Simulation summary

SnB2O3F2 [P31m], 2D sheet, 1 layer by HSE06 => calculated minimum direct band gap 5.216 eV
La2Au4GaGe3 [C222], Sn_{Ge} defect (4-fold site), 1 in 9 by r2SCAN => a-axis length 6.285 Å, b lattice parameter 6.291 Å, c lattice constant 10.73 Å, average bond length at the dopant site (4 nearest neighbors) 2.728 Å, atomic volume change ΔΩ/Ω_0 1.278 %
Mo8Cr [I4/mmm] by SevenNet-l3i5 (machine-learned potential) => heat of formation -0.01 eV/atom
Hf2PtSe3Te3, neutral Hf vacancy (next to 3 Se and 3 Te) in a sheet, 27-atom cell, from the pure elements by HSE06 (remark: doubtful: it includes the strain energy of another functional's geometry) => formation energy E_f 6.47 eV